First-principles data

compound & space group & case & method & remark & defect formation enthalpy ΔH_f [eV] \\
\hline
Pd5InSe & P4/mmm & neutral In vacancy, In-rich & r2SCAN & ends as Pd on In's site, 4.9 Å from a vacancy of Pd & 2.6 \\
In₂O₅Ti & Pnma, orthorhombic & neutral titanium-site vacancy, Ti-rich & r2SCAN & - & 13.9 \\
B₂Mn₅Si & I4/mcm, tetragonal & neutral silicon-site vacancy, Si-rich & r2SCAN & ends as B on Si's site beside a vacancy of B & 2.5 \\
CoPt5 & Cmmm & neutral Pt vacancy, site 2c at 0.5 0 0.5, Pt-rich & r2SCAN & ends as Co on Pt's site beside a vacancy of Co & 1.0 \\
CuAu-type GaInP₂ & - & neutral indium-site vacancy, In-rich & r2SCAN & ends as P on In's site beside a vacancy of P & 4.0 \\
Cu₅S₇Si₂ & Cc, monoclinic & neutral silicon-site vacancy, lattice site 4a (0.14 0.17 0.71), μ_Si at the Si-rich limit & r2SCAN & ends as Cu on Si's site beside a vacancy of Cu & 2.9 \\
BCuSSe & Cc, monoclinic & neutral boron-site vacancy, B-rich & r2SCAN & ends as Cu on B's site, 4.7 Å from a vacancy of Cu & 0.6 \\
AlRuO4 & P21/c & neutral Ru vacancy, Ru-rich & r2SCAN & ends as Al on Ru's site, 4.5 Å from a vacancy of Al & 6.7 \\
AlAs₈In₇ & F4̄3m, cubic & neutral indium-site vacancy, lattice site 4a (0 0 0), μ_In at the In-rich limit & r2SCAN+rVV10 & ends as As on In's site beside a vacancy of As & 3.1 \\
NiPrZn & P6̄2m, hexagonal & neutral zinc-site vacancy, Zn-rich & r2SCAN & ends as Ni on Zn's site, 2.9 Å from a vacancy of Ni & 0.9 \\
hexagonal GeSb₂Te₄ & R3̄m, rhombohedral & neutral antimony-site vacancy, Sb-rich & r2SCAN+rVV10 & ends as Ge on Sb's site, 4.4 Å from a vacancy of Ge & 0.0 \\
cubic BaO₃Sn & Pm3̄m, cubic & neutral tin-site vacancy, Sn-rich & r2SCAN & - & 10.4 \\
Y2C electride & R-3m & neutral C vacancy, C-rich & r2SCAN+rVV10 & - & 1.7 \\
CuGeO₃ & R3̄, rhombohedral & neutral germanium-site vacancy, Ge-rich & r2SCAN & ends as Cu on Ge's site beside a vacancy of Cu & 9.0 \\
La4Ti3O12 & R-3 & neutral Ti vacancy, site 6c at 0 0 0.42, Ti-rich & r2SCAN & - & 13.4 \\
CuMg₄Y & Cmmm, orthorhombic & neutral yttrium-site vacancy, Wyckoff site 4g, x = 0.3, y = 0, z = 0, yttrium-rich environment & r2SCAN & ends as Mg on Y's site, 4.1 Å from a vacancy of Mg & 1.7 \\